vacancy-compensated Co-doped Hf0.5Zr0.5O2 (monoclinic, P21/c) with 6.25% Co on cation sites and 3.12% vacancies on O sites, zero pressure, one Hf15Zr15Co2O62 SQS by r2SCAN+rVV10 -> Z*(Co), mean 2.23 e, Z*(Hf), mean 5.14 e, Z*(Zr), mean 5.22 e, Z*(O), mean -2.58 e